* RuZn3 (space group I4/mmm), (100) surface, 7.4 Å film: HSE06 E_vac − EF 4.16 eV
* La2Mo2O7 (space group I4_1/amd), O-site Se (next to 2 Mo), substitution level 1/28: r²SCAN density of states within about 0.4 eV of the Fermi energy 0.233 states/eV per atom, spin polarisation near the Fermi level 99.85 %, total spin magnetic moment of the cell 16 μ_B, largest local spin magnetic moment μ_spin 1.425 μ_B
* SnSe3 (space group P21/m), (100) surface, 11.2 Å film: HSE06 theoretical lowest direct bandgap 0.653 eV
* Ga5P3Se3 (space group Pm), Se-site Te (2-fold site), substitution level 1/9: PBEsol+D3 (remark: doubtful: it includes the strain energy of another functional's geometry) substitution energy 0.62 eV
* Sc2FeSi2 (space group C2/m), (010) surface, film thickness 7.9 Å: PBEsol net magnetization 0.15 μ_B/atom
* CoCu (space group Pmma): PBEsol density of states within about 0.4 eV of the Fermi energy 1.011 states/eV per atom, spin polarisation near the Fermi level -65.26 %, largest local spin magnetic moment μ_spin 1.598 μ_B
* La2ZnGa2 (space group C2/m), neutral vacancy on the Ga sublattice (9-fold site), 30-atom cell, μi = μi(pure element): PBEsol formation enthalpy 1.96 eV
* Hf3Zr2CN4 (space group R3m), neutral vacancy on the Hf sublattice (site 2 of 3), 30-atom simulation cell: HSE06 density of states within about 0.4 eV of the Fermi energy 0.200 states/eV per atom
* CaVB4 (space group P6/mmm), vanadium-site Ti, substitution level 1/4: mBEEF density of states within about 0.4 eV of the Fermi energy 0.319 states/eV per atom
* HfZrBiSb (space group P-3m1): r2SCAN+SOC density of states within about 0.4 eV of the Fermi energy 0.388 states/eV per atom
* CaMn2Bi2 (space group P-3m1), neutral vacancy on the Bi sublattice, 30-atom simulation cell: PBEsol (remark: doubtful: the moment doesn't fit the electron count, so bands are partly filled on this k-mesh) total spin magnetic moment of the cell 0.628 μ_B, largest local spin magnetic moment μ_spin 4.023 μ_B
* Ca4Ru4B3C (space group I4mm): HISS cell volume per atom 21.1 Å3/atom
* B20 cobalt monosilicide, Si-site Nb, substitution level 1/16: TM (remark: doubtful: it includes the strain energy of another functional's geometry) substitution energy 2.01 eV
* MgHgZn2Te3Se (space group Cm): PET-OMat-S+D3(BJ) (machine-learned potential) Hill shear modulus 17.25 GPa, VRH-averaged elastic modulus E 45.90 GPa, highest Γ-point phonon frequency of the simulation cell 296.9 cm⁻¹, mixing enthalpy with respect to I-42m MgHgZn2Se4 and I-42m MgHgZn2Te4 6.108 meV per atom, Poisson's ratio (Hill) 0.330, polycrystalline longitudinal elastic wave velocity vl 3.434 km s⁻¹
* 6H-ZnS (space group P63mc), Zr substituting for Zn (site 3 of 3), 1 in 18: r²SCAN (remark: doubtful) total spin magnetic moment of the cell 2.001 μ_B, largest local spin magnetic moment μ_spin 1.138 μ_B
* Hf3Rh2In3 (space group P-62m), Ir substituting for Rh, 1 in 6: PBEsol density of states within about 0.4 eV of the Fermi energy 0.468 states/eV per atom
* Sr2Zr3O8 (space group C2/m), (110) surface, film thickness 11.2 Å: LDA (remark: doubtful: it includes the strain energy of another functional's geometry) surface energy 1.23 J/m²
* ZrWSi (space group Fmmm): AM05 density of states within about 0.4 eV of the Fermi energy 0.470 states/eV per atom
* Ni2Cu4Al9 (space group P-3m1), neutral Al-on-Cu antisite (next to 8 Al and 3 Cu), 45-atom cell: r²SCAN density of states within about 0.4 eV of the Fermi energy 0.256 states/eV per atom
* Mn4GeS8 (space group R-3m), neutral vacancy on the S sublattice (3-fold site), 26-atom simulation cell: PBEsol density of states within about 0.4 eV of the Fermi energy 0.530 states/eV per atom, spin polarisation near the Fermi level -39.98 %, total spin magnetic moment of the cell 17.62 μ_B, largest local spin magnetic moment μ_spin 3.174 μ_B
* Ag2CdGeSe3Te (space group Cm), (010) surface, film thickness 12.6 Å: HISS ionization potential (IP) 6.42 eV
* Mn3Fe3Ni (space group R3m), Fe-site Ru (next to 6 Fe, 5 Mn and 3 Ni), substitution level 1/12: PBEsol (remark: doubtful) density of states within about 0.4 eV of the Fermi energy 1.171 states/eV per atom, spin polarisation near the Fermi level 12.93 %, total spin magnetic moment of the cell 31.27 μ_B, largest local spin magnetic moment μ_spin 2.320 μ_B
* ScFeSi, film with its surfaces parallel to the (100) planes, slab thickness of about 10 Å, surface indexed in the ordered cell: r²SCAN density of states within about 0.2 eV of the Fermi energy 0.549 states/eV per atom, spin polarisation near the Fermi level -35.66 %, largest local spin magnetic moment μ_spin 2.704 μ_B
* RhTeCl (space group C2/m), 2D slab, 2L: rVV10 directionally averaged hole effective mass (harmonic mean) 2.342 m_e